Calculated properties

With DFT-PBEsol, we obtain for tetragonal ordered Hg<sub>0.5</sub>Zn<sub>0.5</sub>Al<sub>3</sub> [P4/mmm] ((110) biaxial strain, ε = -1.2%) a volume of 16.6 Å³ per atom.
Calculations on hexagonal Ag<sub>2</sub>In [P6<sub>3</sub>/mmc] (6 GPa) with PET-OMat-S (machine-learned potential) yield a volume of 18.4 Å³ per atom.